First-principles data

GGA-PBE predicts that AgAs2 (Pnnm) has an enthalpy of formation of 0.15 eV atom⁻¹.

GGA-PBE predicts that a two-dimensional crystal of Bi2Se2Te (under an in-plane biaxial strain of +0.75%) has a strain-induced change in total energy of 0.614 meV atom⁻¹ and an average in-plane stress (tensile positive) of 0.541 N/m.

WC gives scandium orthotantalate (I-4m2) an enthalpy of formation of -3.23 eV atom⁻¹.

PBE+U gives potassium trivanadate (P21/m) a volume per atom of 14.9 A^3/atom.